First-principles data

According to r²SCAN+rVV10, Cs$_{2}$Tl$_{2}$Sb (space group C2/c) has a field gradient Vzz (Sb) of 14.8 ×10²¹ V/m², a field gradient's asymmetry (Sb) of 0.94, a quadrupole coupling size (Sb) of 194 MHz and a highest NQR line (Sb) of 51.9 MHz.
At the r2SCAN level, Ti$_{2}$V (space group P2$_{1}$/m) shows a field gradient Vzz (V) of -1.39 ×10²¹ V/m², a field gradient's asymmetry (V) of 0.98, a quadrupole coupling size (V) of 1.75 MHz and a highest NQR line (V) of 0.337 MHz.
At the r2SCAN level, Sc$_{2}$AlB$_{2}$ (space group Cmmm) shows a field gradient Vzz (Sc) of -1.53 ×10²¹ V/m², a field gradient's asymmetry (Sc) of 0.02, a quadrupole coupling size (Sc) of 8.16 MHz, a highest NQR line (Sc) of 1.75 MHz, a field gradient Vzz (Al) of -0.21 ×10²¹ V/m² and a field gradient's asymmetry (Al) of 0.24.
According to r2SCAN, La$_{4}$CoSn$_{8}$ (space group Pmm2) has a field gradient Vzz (Co) of 2.40 ×10²¹ V/m², a field gradient's asymmetry (Co) of 0.36, a quadrupole coupling size (Co) of 24.3 MHz and a highest NQR line (Co) of 5.14 MHz.
At the r2SCAN level, LaRhIn2 (space group Cmcm) shows a field gradient Vzz (La) of 6.19 ×10²¹ V/m², a field gradient's asymmetry (La) of 0.68, a quadrupole coupling size (La) of 30.8 MHz, a highest NQR line (La) of 6.28 MHz, a field gradient Vzz (Rh) of 15.9 ×10²¹ V/m² and a field gradient's asymmetry (Rh) of 0.26.
According to r2SCAN, LaNi2Pt (space group R-3m) has a field gradient Vzz (Ni) of -2.53 ×10²¹ V/m², a field gradient's asymmetry (Ni) of 0.99, a quadrupole coupling size (Ni) of 9.90 MHz and a highest NQR line (Ni) of 5.70 MHz.
At the r²SCAN+rVV10 level, ordered ZnTe$_{0.25}$Se$_{0.75}$ (space group P$\bar{4}$3m) shows a field gradient Vzz (Zn) of -0.048 ×10²¹ V/m², a field gradient's asymmetry (Zn) of 0.00, a quadrupole coupling size (Zn) of 0.140 MHz, a highest NQR line (Zn) of 0.042 MHz, a field gradient Vzz (Te) of 0.00 ×10²¹ V/m² and a field gradient Vzz (Se) of 4.72 ×10²¹ V/m².
According to r2SCAN, NaTl$_{3}$Mo$_{2}$O$_{8}$ (space group P$\bar{3}$m1) has a field gradient Vzz (Na) of -0.75 ×10²¹ V/m², a field gradient's asymmetry (Na) of 0.00, a quadrupole coupling size (Na) of 1.90 MHz, a highest NQR line (Na) of 0.949 MHz, a field gradient Vzz (Mo) of -1.32 ×10²¹ V/m² and a field gradient's asymmetry (Mo) of 0.00.
According to r2SCAN, NiPd$_{3}$Ga$_{2}$ (space group Ibam) has a field gradient Vzz (Ni) of 1.98 ×10²¹ V/m², a field gradient's asymmetry (Ni) of 0.70, a quadrupole coupling size (Ni) of 7.75 MHz, a highest NQR line (Ni) of 4.18 MHz, a field gradient Vzz (Ga) of -4.39 ×10²¹ V/m² and a field gradient's asymmetry (Ga) of 0.17.
At the r²SCAN+rVV10 level, CsPbPSe$_{4}$ (space group P2$_{1}$/m) shows a field gradient Vzz (Cs) of 6.00 ×10²¹ V/m², a field gradient's asymmetry (Cs) of 0.84, a quadrupole coupling size (Cs) of 0.498 MHz, a highest NQR line (Cs) of 0.099 MHz, a field gradient Vzz (Pb) of 15.8 ×10²¹ V/m² and a field gradient's asymmetry (Pb) of 0.34.
At the r2SCAN level, ULi8Se6 (space group R-3, no. 148) shows a field gradient Vzz (Se) of -2.15 ×10²¹ V/m² and a field gradient's asymmetry (Se) of 0.21.
At the r2SCAN level, Ti$_{3}$CoZn$_{2}$ (space group P4/mmm) shows a field gradient Vzz (Co) of -0.26 ×10²¹ V/m², a field gradient's asymmetry (Co) of 0.00, a quadrupole coupling size (Co) of 2.62 MHz, a highest NQR line (Co) of 0.561 MHz, a field gradient Vzz (Zn) of -1.16 ×10²¹ V/m² and a field gradient's asymmetry (Zn) of 0.00.
At the r2SCAN level, Sr$_{3}$(BO$_{3}$)$_{2}$ (space group C2/m) shows a field gradient Vzz (B) of 2.68 ×10²¹ V/m², a field gradient's asymmetry (B) of 0.12, a quadrupole coupling size (B) of 2.63 MHz and a highest NQR line (B) of 1.32 MHz.
At the r2SCAN level, BaCu$_{2}$Zn (space group Pmmn) shows a field gradient Vzz (Ba) of -13.1 ×10²¹ V/m², a field gradient's asymmetry (Ba) of 0.08, a quadrupole coupling size (Ba) of 74.5 MHz, a highest NQR line (Ba) of 37.3 MHz, a field gradient Vzz (Cu) of 6.81 ×10²¹ V/m² and a field gradient's asymmetry (Cu) of 0.09.
At the r²SCAN+rVV10 level, K$_{3}$SnSe$_{3}$ (space group P2$_{1}$/c) shows a field gradient Vzz (Sn) of -5.28 ×10²¹ V/m² and a field gradient's asymmetry (Sn) of 0.17.
At the r2SCAN level, Mg2ZnGa (space group P4/mmm) shows a field gradient Vzz (Mg) of -0.15 ×10²¹ V/m², a field gradient's asymmetry (Mg) of 0.00, a quadrupole coupling size (Mg) of 0.707 MHz, a highest NQR line (Mg) of 0.212 MHz, a field gradient Vzz (Zn) of 0.60 ×10²¹ V/m² and a field gradient's asymmetry (Zn) of 0.00.
According to r2SCAN, Sc$_{8}$MnZn$_{2}$ (space group C2/m) has a field gradient Vzz (Mn) of 3.57 ×10²¹ V/m², a field gradient's asymmetry (Mn) of 0.56, a quadrupole coupling size (Mn) of 28.5 MHz, a highest NQR line (Mn) of 8.11 MHz, a field gradient Vzz (Zn) of -4.16 ×10²¹ V/m² and a field gradient's asymmetry (Zn) of 0.21.
According to r²SCAN+rVV10, MgBi$_{2}$ (space group C2/m) has a field gradient Vzz (Mg) of 1.02 ×10²¹ V/m², a field gradient's asymmetry (Mg) of 0.94, a quadrupole coupling size (Mg) of 4.88 MHz and a highest NQR line (Mg) of 1.31 MHz.
At the r2SCAN level, Sc$_{3}$AuC (space group Pm$\bar{3}$m) shows a field gradient Vzz (Sc) of -11.2 ×10²¹ V/m², a field gradient's asymmetry (Sc) of 0.00, a quadrupole coupling size (Sc) of 59.6 MHz, a highest NQR line (Sc) of 12.8 MHz, a field gradient Vzz (Au) of 0.00 ×10²¹ V/m² and a field gradient Vzz (C) of 0.00 ×10²¹ V/m².
According to r²SCAN+U, LiCoMnO$_{4}$ (space group Imma) has a field gradient Vzz (Li) of -0.035 ×10²¹ V/m², a field gradient's asymmetry (Li) of 0.30, a quadrupole coupling size (Li) of 0.034 MHz, a highest NQR line (Li) of 0.017 MHz, a field gradient Vzz (Co) of 1.93 ×10²¹ V/m² and a field gradient's asymmetry (Co) of 0.07.
According to r2SCAN, Sc$_{8}$OSe$_{4}$S$_{3}$ (space group R$\bar{3}$m) has a field gradient Vzz (O) of 0.00 ×10²¹ V/m², a field gradient Vzz (S) of 1.67 ×10²¹ V/m², a field gradient's asymmetry (S) of 0.72, a quadrupole coupling size (S) of 2.80 MHz and a highest NQR line (S) of 1.52 MHz.
At the r²SCAN+rVV10 level, CuInZrTe3 (space group P21/m) shows a field gradient Vzz (Cu) of 1.81 ×10²¹ V/m², a field gradient's asymmetry (Cu) of 0.01, a quadrupole coupling size (Cu) of 9.61 MHz, a highest NQR line (Cu) of 4.80 MHz, a field gradient Vzz (In) of 4.60 ×10²¹ V/m² and a field gradient's asymmetry (In) of 0.16.
At the r²SCAN+rVV10 level, Rb$_{2}$BaCdBr$_{6}$ (space group P2$_{1}$/c) shows a field gradient Vzz (Rb) of -1.96 ×10²¹ V/m², a field gradient's asymmetry (Rb) of 0.30, a quadrupole coupling size (Rb) of 6.32 MHz, a highest NQR line (Rb) of 3.21 MHz, a field gradient Vzz (Ba) of 1.52 ×10²¹ V/m² and a field gradient's asymmetry (Ba) of 0.28.
At the r2SCAN level, Li$_{4}$RaP$_{2}$ (space group R$\bar{3}$m) shows a field gradient Vzz (Ra) of -23.1 ×10²¹ V/m², a field gradient's asymmetry (Ra) of 0.00, a field gradient Vzz (P) of 0.80 ×10²¹ V/m² and a field gradient's asymmetry (P) of 0.00.
At the r²SCAN+U level, SnVO2 (space group C2/m) shows a field gradient Vzz (O) of 2.73 ×10²¹ V/m², a field gradient's asymmetry (O) of 0.41, a quadrupole coupling size (O) of 1.69 MHz and a highest NQR line (O) of 0.492 MHz.
According to r2SCAN, CoNi12Al3 (space group P4/mmm) has a field gradient Vzz (Co) of -3.69 ×10²¹ V/m², a field gradient's asymmetry (Co) of 0.00, a quadrupole coupling size (Co) of 37.5 MHz and a highest NQR line (Co) of 8.04 MHz.
At the r2SCAN level, Y3HfRu4 (space group R-3m) shows a field gradient Vzz (Hf) of -1.14 ×10²¹ V/m², a field gradient's asymmetry (Hf) of 0.00, a quadrupole coupling size (Hf) of 92.6 MHz and a highest NQR line (Hf) of 19.8 MHz.
According to r²SCAN+rVV10, BaAgTe$_{2}$Se$_{4}$ (space group I$\bar{4}$2m) has a field gradient Vzz (Ag) of 1.49 ×10²¹ V/m², a field gradient's asymmetry (Ag) of 0.00, a field gradient Vzz (Ba) of -0.94 ×10²¹ V/m², a field gradient's asymmetry (Ba) of 0.00, a quadrupole coupling size (Ba) of 5.39 MHz and a highest NQR line (Ba) of 2.69 MHz.
According to r2SCAN, InSe2O5F (space group C2221) has a field gradient Vzz (In) of 7.00 ×10²¹ V/m², a field gradient's asymmetry (In) of 0.24, a quadrupole coupling size (In) of 131 MHz and a highest NQR line (In) of 21.7 MHz.
At the r²SCAN+rVV10 level, BaYAgS$_{3}$ (space group P2$_{1}$/m) shows a field gradient Vzz (Ag) of 3.21 ×10²¹ V/m², a field gradient's asymmetry (Ag) of 0.00, a field gradient Vzz (Ba) of 2.86 ×10²¹ V/m², a field gradient's asymmetry (Ba) of 0.99, a quadrupole coupling size (Ba) of 16.3 MHz and a highest NQR line (Ba) of 9.41 MHz.
According to r²SCAN+U+rVV10, BaSr$_{2}$MnCl$_{8}$ (space group P2/m) has a field gradient Vzz (Ba) of 10.2 ×10²¹ V/m², a field gradient's asymmetry (Ba) of 0.39, a quadrupole coupling size (Ba) of 58.2 MHz, a highest NQR line (Ba) of 29.8 MHz, a field gradient Vzz (Sr) of 3.20 ×10²¹ V/m² and a field gradient's asymmetry (Sr) of 0.06.
According to r²SCAN+U, NiCr2GeO6 (space group R3) has a field gradient Vzz (Ni) of 0.40 ×10²¹ V/m², a field gradient's asymmetry (Ni) of 0.00, a quadrupole coupling size (Ni) of 1.57 MHz, a highest NQR line (Ni) of 0.784 MHz, a field gradient Vzz (Ge) of 1.81 ×10²¹ V/m² and a field gradient's asymmetry (Ge) of 0.00.